Calculated properties

Formula	System	Theory	Remark	ω_harm [1/cm]
OH-terminated amorphous SiO2 (4.1 OH nm⁻²)	band of the bend of OH bonded to Si (mixed with the motion of the slab's own bonds; the lower in wavenumber of 2 such; one mode per cell) at the reacting site before the step O-H* + SiCl4 → O-SiCl3* + HCl, cell area 1.5 nm²	r2SCAN+rVV10	such values missed their lab check in r2SCAN+rVV10; one small patch, and a learned potential made the glass; less sure, as it couples to atoms that were held	830